Simulation summary

pristine W(110), surface W atom (bonded to 10 W, and to O and C of the adsorbate; level with the adsorbate-free surface's top heavy atom; one of 2 alike) beside intact adsorbed CoCp(CO)2, θ = 0.88 nm⁻²
functional: r2SCAN+rVV10
remark: at best metastable, as a reacted form is lower
d<sub>min</sub>(W–W): 2.70 Å
upper end of the W–W bond-length range: 3.21 Å
W–O bond length to the adsorbate: 2.15 Å
W–C bond length to the adsorbate: 2.19 Å